First-principles data

A S vacancy in Cu2HfSTe2 (C2/m) (in the growth that favours it most) was studied in r2SCAN with HSE06 band edges, where its formation energy ΔEf with the Fermi level at the center of the bandgap equals 2.29 eV. Within r2SCAN, C4MoTi4 (I4/m) is found to have a cell volume per atom of 11.2 Å3/atom. Within r2SCAN, the perovskite-type BCeRh3(111) surface (CeRh3-terminated, with B beneath) is found to have a WF of 4.01 eV. the Mo3O12Y2(001) surface (Pba2) (O-terminated, with Mo and 2 O beneath, from the bulk band edges) was studied in r2SCAN, where its EA equals 5.09 eV.